Calculated properties

According to r2SCAN+rVV10, neutral antisite C on the Cl sublattice in a sheet of CoC4N2H4Cl2 (26-atom supercell) has a net μ_spin per cell of 3 μB and a maximum atom-resolved spin moment of 1.448 μB.
At the r2SCAN level, a (001)-oriented surface of SnCaS2 in P4/nmm, no. 129 (t_film = 11.4 Å) shows a γ_surf of 0.1 J/m^2.
At the HSE06 level, the (11-20) surface of Cs4KH5 in R-3m (4.3 Å film) shows a γ_surf of 0.2 J/m^2.
At the rev-vdW-DF2 level, a neutral Ru interstitial in RuBa2N2 in I4/mmm, no. 139 (25-atom supercell) (remark: doubtful: the moment doesn't fit the electron count, so bands are partly filled on this k-mesh) shows a net μ_spin per cell of 2.642 μB and a maximum atom-resolved spin moment of 0.623 μB.
At the r2SCAN level, Al3FeY3Si2 in P-62m, no. 189 shows an a of 6.867 Å and a unit-cell parameter c of 4.175 Å.
According to PBEsol, neutral interstitial H in Sn3PS4F3 in R3, no. 146 (33-atom supercell) has a net μ_spin per cell of 0.996 μB and a maximum atom-resolved spin moment of 0.128 μB.
According to r2SCAN, a neutral P vacancy in CaMgPO4F in C2/c (48-atom cell, from the pure elements) has a defect formation energy of 13.7 eV.
According to DD-r2SCANH, Bi2Ge3O9 in P6_3/m, no. 176 has a calculated largest spacing between adjacent energy levels near the Fermi level of 5.972 eV and a calculated ε(lowest unoccupied) − ε(highest occupied) of 5.972 eV.